{"compound": "LiHf2N3", "space_group": "Immm", "method": "r2SCAN", "density [g/cm³]": 9.93, "energy above competing phases [meV/atom]": -103, "cohesive energy [eV/atom]": 6.56}